DFT results

1. Hf₃SiO₈ (P-43m), Sb_Si, on 1 of 4 sublattice sites: DFT-r2SCAN net spin moment of the cell 1 μB, largest spin moment on one atom 0.204 μB
2. TlCdZrF7 (Cmcm), In substituting for Cd, 1 in 4: SOGGA11 net spin moment of the cell 1 μB, largest spin moment on one atom 0.598 μB
3. M-GdTaO₄, Eu_Gd, on 1 of 4 sublattice sites: DFT-PBEsol net spin moment of the cell 27 μB, largest spin moment on one atom 6.805 μB
4. TiO₂-II, In_Ti, on 1 of 16 sublattice sites: DFT-PBEsol (remark: doubtful) net spin moment of the cell 0.410 μB, largest spin moment on one atom 0.022 μB
5. WMo₃Se₇Te (P3m1), Bi_W, on 1 of 4 sublattice sites: r2SCAN+D3(BJ) (remark: doubtful: the moment doesn't fit the electron count, so bands are partly filled on this k-mesh) net spin moment of the cell 0.778 μB, largest spin moment on one atom 0.165 μB
6. AlVO₄ (F-43m), Ti_V, x_Ti = 12.5%: mBEEF net spin moment of the cell 1 μB, largest spin moment on one atom 0.165 μB
7. AgAlO₂ (P6₃/mmc), Cr_Ag, on 1 of 8 sublattice sites: MS0 net spin moment of the cell 4.998 μB, largest spin moment on one atom 3.978 μB
8. Ni₂Mo₃O₈ (P6₃mc), H_O (next to 2 Mo and 2 Ni), on 1 of 16 sublattice sites: DFT-HSE06 (remark: doubtful) net spin moment of the cell 7 μB